B2GP-PLYP-D3(BJ)//ωB97X-D3(BJ) run on the gas-phase dissociative ionization e⁻ + SbCl3(NHMe2) → SbCl2(NHMe2) + Cl⁺ + 2 e⁻ (remark: not checked against measurements) finished: thermochemical threshold at 0 K = 16.36 eV
PBE0-D3(BJ)//ωB97X-D3(BJ) run on gas-phase ion-pair formation e⁻ + Ni(CO)(PH3) → Ni(PH3)⁻ (as loosely held pieces) + CO⁺ + e⁻ (remark: not checked against measurements; the double hybrid and the other functionals disagree) finished: thermochemical threshold at 0 K = 15.67 eV
r²SCAN-D4//ωB97X-D3(BJ) run on gas-phase dissociative ionization e⁻ + Hf(MeCp)(NMe2)2 → Hf(MeCp)(NMe2) + NMe2⁺ (rearranged) + 2 e⁻ (remark: not checked against measurements; a ground state's spin is unsure) finished: thermochemical threshold at 0 K = 9.89 eV
r²SCAN-D4//ωB97X-D3(BJ) run on gas-phase dissociative electron attachment e⁻ + RhCp(vtms)(CO) → RhCp(vtms)⁻ (rearranged) + CO, vtms: vinyltrimethylsilane (remark: not checked against measurements) finished: thermochemical threshold at 0 K = 0.99 eV